rock-salt lead telluride (#225), temperature: 600, bands: hse06, doping: 20 by r2SCAN's bands fitted to HSE06's (with spin-orbit coupling) → band gap of the bands used, in HSE06 with spin-orbit coupling, negative for an overlap 0.21 eV
lithium hydride (LiH) (#194), temperature: 600, bands: hse06, doping: 20 by r2SCAN's bands fitted to HSE06's (with spin-orbit coupling) → band gap of the bands used, in HSE06 with spin-orbit coupling, negative for an overlap 4.63 eV
KNbN₂ (#166), temperature: 600, bands: hse06, doping: 21 by r2SCAN's bands fitted to HSE06's (with spin-orbit coupling) → band gap of the bands used, in HSE06 with spin-orbit coupling, negative for an overlap 1.74 eV
Mg₂RuH₄ (#63), temperature: 600, bands: hse06, doping: 20 by r2SCAN's bands fitted to HSE06's (with spin-orbit coupling) → band gap of the bands used, in HSE06 with spin-orbit coupling, negative for an overlap 1.62 eV
Pb₃Te₂Br₂ (#12) by r2SCAN's bands fitted to HSE06's (with spin-orbit coupling) → band gap of the bands used, in HSE06 with spin-orbit coupling, negative for an overlap 0.82 eV
Li₄CaBi₂ (#166) by r2SCAN's bands fitted to HSE06's (with spin-orbit coupling) → band gap of the bands used, in HSE06 with spin-orbit coupling, negative for an overlap 0.36 eV
Na₂PdH₄ (#139), temperature: 600, bands: hse06, doping: 21 by r2SCAN's bands fitted to HSE06's (with spin-orbit coupling) → band gap of the bands used, in HSE06 with spin-orbit coupling, negative for an overlap 3.42 eV
Li₄SrN₂ (#141), temperature: 600, bands: hse06, doping: 20 by r2SCAN's bands fitted to HSE06's (with spin-orbit coupling) → band gap of the bands used, in HSE06 with spin-orbit coupling, negative for an overlap 1.83 eV
KCuH₂ (#15), temperature: 600, bands: hse06, doping: 21 by r2SCAN's bands fitted to HSE06's (with spin-orbit coupling) → band gap of the bands used, in HSE06 with spin-orbit coupling, negative for an overlap 2.51 eV
Li₄SrP₂ (#166), temperature: 600, bands: hse06, doping: 20 by r2SCAN's bands fitted to HSE06's (with spin-orbit coupling) → band gap of the bands used, in HSE06 with spin-orbit coupling, negative for an overlap 1.63 eV
Li₂PdH₄ (#139) by r2SCAN's bands fitted to HSE06's (with spin-orbit coupling) → band gap of the bands used, in HSE06 with spin-orbit coupling, negative for an overlap 2.37 eV